Relaxed structures from a DFT study of GaSb (F-43m); in shear on (111) along [1-10]

They can include metastable forms, forms that only their symmetry keeps from distorting, and reference structures, such as a clean host or a free molecule. Many lattices were held, and may come from another functional.

The crystal (1 Ga and 1 Sb atoms), relaxed in r2SCAN with its shear strain held at 1.4% and its other strains free:
2
Lattice="-2.1236 -1.2548 3.5428 2.2133 -1.2548 3.5428 0.059 2.5029 3.5428" pbc="T T T"
Sb 0.04 -0.002 2.657
Ga 2.211 -1.255 3.543

The crystal (1 Ga and 1 Sb atoms), relaxed in r2SCAN with its shear strain held at 3.5% and its other strains free:
2
Lattice="-2.0546 -1.261 3.5428 2.2811 -1.261 3.5428 0.1454 2.4975 3.5428" pbc="T T T"
Sb 0.098 -0.006 2.657
Ga 2.276 -1.261 3.543

The crystal (1 Ga and 1 Sb atoms), relaxed in r2SCAN with its shear strain held at 7% and its other strains free:
2
Lattice="-1.9369 -1.2797 3.5461 2.3897 -1.2797 3.5461 0.2911 2.482 3.5461" pbc="T T T"
Sb 0.197 -0.019 2.657
Ga 2.379 -1.28 3.549

The crystal (1 Ga and 1 Sb atoms), relaxed in r2SCAN with its shear strain held at 10.5% and its other strains free:
2
Lattice="-1.8154 -1.3102 3.5511 2.4963 -1.3102 3.5511 0.4349 2.4566 3.5511" pbc="T T T"
Sb 0.296 -0.041 2.657
Ga 2.479 -1.311 3.557

The crystal (1 Ga and 1 Sb atoms), relaxed in r2SCAN with its shear strain held at 14% and its other strains free:
2
Lattice="-1.6934 -1.3533 3.5552 2.6002 -1.3533 3.5552 0.581 2.422 3.5552" pbc="T T T"
Sb 0.395 -0.071 2.656
Ga 2.577 -1.354 3.565

The crystal (1 Ga and 1 Sb atoms), relaxed in r2SCAN with its shear strain held at 17.5% and its other strains free:
2
Lattice="-1.5699 -1.4047 3.5593 2.7022 -1.4047 3.5593 0.7273 2.379 3.5593" pbc="T T T"
Sb 0.494 -0.107 2.654
Ga 2.674 -1.406 3.575

The crystal (1 Ga and 1 Sb atoms), relaxed in r2SCAN with its shear strain held at 21% and its other strains free:
2
Lattice="-1.4448 -1.4641 3.5596 2.8031 -1.4641 3.5596 0.8733 2.3291 3.5596" pbc="T T T"
Sb 0.593 -0.149 2.648
Ga 2.768 -1.465 3.581

The crystal (1 Ga and 1 Sb atoms), relaxed in r2SCAN with its shear strain held at 24.5% and its other strains free:
2
Lattice="-1.3196 -1.5323 3.5558 2.9024 -1.5323 3.5558 1.0208 2.2702 3.5558" pbc="T T T"
Sb 0.694 -0.198 2.638
Ga 2.859 -1.533 3.585

The crystal (1 Ga and 1 Sb atoms), relaxed in r2SCAN with its shear strain held at 31.5% and its other strains free:
2
Lattice="-1.0706 -1.6899 3.5319 3.0997 -1.6899 3.5319 1.3183 2.1244 3.5319" pbc="T T T"
Sb 0.895 -0.318 2.6
Ga 3.041 -1.686 3.58

The crystal (1 Ga and 1 Sb atoms), relaxed in r2SCAN with its shear strain held at 35% and its other strains free:
2
Lattice="-0.9352 -1.7538 3.5195 3.2059 -1.7538 3.5195 1.4486 2.0644 3.5195" pbc="T T T"
Sb 1.001 -0.365 2.577
Ga 3.135 -1.75 3.582

The crystal (1 Ga and 1 Sb atoms), relaxed in r2SCAN with its shear strain held at 28% and its other strains free:
2
Lattice="-1.1954 -1.6087 3.5459 3.0004 -1.6087 3.5459 1.1705 2.2009 3.5459" pbc="T T T"
Sb 0.794 -0.255 2.622
Ga 2.95 -1.608 3.584

The crystal (1 Ga and 1 Sb atoms), relaxed in PBEsol with its shear strain held at 1.4% and its other strains free:
2
Lattice="-2.1153 -1.2501 3.5296 2.2056 -1.2501 3.5296 0.0579 2.4937 3.5296" pbc="T T T"
Sb 0.04 -0.001 2.647
Ga 2.203 -1.25 3.53

The crystal (1 Ga and 1 Sb atoms), relaxed in PBEsol with its shear strain held at 3.5% and its other strains free:
2
Lattice="-2.0466 -1.2561 3.5298 2.2725 -1.2561 3.5298 0.1447 2.4884 3.5298" pbc="T T T"
Sb 0.099 -0.006 2.647
Ga 2.266 -1.256 3.53

The crystal (1 Ga and 1 Sb atoms), relaxed in PBEsol with its shear strain held at 7% and its other strains free:
2
Lattice="-1.9292 -1.276 3.533 2.3797 -1.276 3.533 0.2906 2.473 3.533" pbc="T T T"
Sb 0.197 -0.019 2.647
Ga 2.368 -1.276 3.536

The crystal (1 Ga and 1 Sb atoms), relaxed in PBEsol with its shear strain held at 10.5% and its other strains free:
2
Lattice="-1.8085 -1.3055 3.5373 2.4864 -1.3055 3.5373 0.4337 2.4482 3.5373" pbc="T T T"
Sb 0.296 -0.04 2.647
Ga 2.468 -1.306 3.544

The crystal (1 Ga and 1 Sb atoms), relaxed in PBEsol with its shear strain held at 14% and its other strains free:
2
Lattice="-1.6867 -1.3512 3.5401 2.5883 -1.3512 3.5401 0.5807 2.4112 3.5401" pbc="T T T"
Sb 0.395 -0.072 2.645
Ga 2.564 -1.352 3.551

The crystal (1 Ga and 1 Sb atoms), relaxed in PBEsol with its shear strain held at 17.5% and its other strains free:
2
Lattice="-1.5628 -1.4071 3.541 2.6879 -1.4071 3.541 0.7278 2.3645 3.541" pbc="T T T"
Sb 0.495 -0.111 2.639
Ga 2.656 -1.408 3.557

The crystal (1 Ga and 1 Sb atoms), relaxed in PBEsol with its shear strain held at 21% and its other strains free:
2
Lattice="-1.4382 -1.4735 3.5378 2.7851 -1.4735 3.5378 0.8765 2.3079 3.5378" pbc="T T T"
Sb 0.595 -0.159 2.63
Ga 2.746 -1.474 3.561

The crystal (1 Ga and 1 Sb atoms), relaxed in PBEsol with its shear strain held at 28% and its other strains free:
2
Lattice="-1.1904 -1.6351 3.5155 2.9759 -1.6351 3.5155 1.179 2.1598 3.5155" pbc="T T T"
Sb 0.796 -0.281 2.594
Ga 2.921 -1.631 3.558

The crystal (1 Ga and 1 Sb atoms), relaxed in PBEsol with its shear strain held at 24.5% and its other strains free:
2
Lattice="-1.3141 -1.5503 3.53 2.8805 -1.5503 3.53 1.0275 2.2384 3.53" pbc="T T T"
Sb 0.695 -0.217 2.615
Ga 2.834 -1.549 3.562

The crystal (1 Ga and 1 Sb atoms), relaxed in RPBE with its shear strain held at 1.4% and its other strains free:
2
Lattice="-2.176 -1.2827 3.6279 2.2687 -1.2827 3.6279 0.0597 2.5654 3.6279" pbc="T T T"
Sb 0.04 0 2.721
Ga 2.267 -1.283 3.628

The crystal (1 Ga and 1 Sb atoms), relaxed in RPBE with its shear strain held at 3.5% and its other strains free:
2
Lattice="-2.1037 -1.2915 3.6291 2.3369 -1.2915 3.6291 0.1477 2.5584 3.6291" pbc="T T T"
Sb 0.101 -0.006 2.721
Ga 2.332 -1.291 3.63

The crystal (1 Ga and 1 Sb atoms), relaxed in RPBE with its shear strain held at 7% and its other strains free:
2
Lattice="-1.9817 -1.3077 3.6322 2.449 -1.3077 3.6322 0.2946 2.547 3.6322" pbc="T T T"
Sb 0.202 -0.016 2.722
Ga 2.437 -1.309 3.635

The crystal (1 Ga and 1 Sb atoms), relaxed in RPBE with its shear strain held at 10.5% and its other strains free:
2
Lattice="-1.8585 -1.3363 3.6379 2.5598 -1.3363 3.6379 0.4414 2.5232 3.6379" pbc="T T T"
Sb 0.303 -0.036 2.723
Ga 2.543 -1.337 3.643

The crystal (1 Ga and 1 Sb atoms), relaxed in RPBE with its shear strain held at 14% and its other strains free:
2
Lattice="-1.7334 -1.3748 3.6433 2.6688 -1.3748 3.6433 0.5882 2.4908 3.6433" pbc="T T T"
Sb 0.404 -0.064 2.723
Ga 2.646 -1.376 3.653

The crystal (1 Ga and 1 Sb atoms), relaxed in RPBE with its shear strain held at 17.5% and its other strains free:
2
Lattice="-1.6051 -1.4237 3.6485 2.7744 -1.4237 3.6485 0.7352 2.4522 3.6485" pbc="T T T"
Sb 0.506 -0.097 2.721
Ga 2.744 -1.426 3.663

The crystal (1 Ga and 1 Sb atoms), relaxed in RPBE with its shear strain held at 21% and its other strains free:
2
Lattice="-1.4763 -1.4758 3.6504 2.8794 -1.4758 3.6504 0.8823 2.41 3.6504" pbc="T T T"
Sb 0.609 -0.132 2.717
Ga 2.842 -1.479 3.671

The crystal (1 Ga and 1 Sb atoms), relaxed in RPBE with its shear strain held at 24.5% and its other strains free:
2
Lattice="-1.3489 -1.5411 3.6483 2.9822 -1.5411 3.6483 1.033 2.3539 3.6483" pbc="T T T"
Sb 0.711 -0.18 2.708
Ga 2.938 -1.544 3.676

The crystal (1 Ga and 1 Sb atoms), relaxed in RPBE with its shear strain held at 31.5% and its other strains free:
2
Lattice="-1.0893 -1.6898 3.6228 3.1856 -1.6898 3.6228 1.3318 2.2191 3.6228" pbc="T T T"
Sb 0.92 -0.29 2.671
Ga 3.122 -1.69 3.669

The crystal (1 Ga and 1 Sb atoms), relaxed in RPBE with its shear strain held at 28% and its other strains free:
2
Lattice="-1.2212 -1.6167 3.6367 3.0827 -1.6167 3.6367 1.1858 2.2853 3.6367" pbc="T T T"
Sb 0.815 -0.236 2.691
Ga 3.03 -1.618 3.673
